Simulation summary

[r2SCAN] orthorhombic Na3NO4 in Pbca, orthorhombic: shortest N–O bond length = 1.38 Å, shortest Na–O bond length = 2.27 Å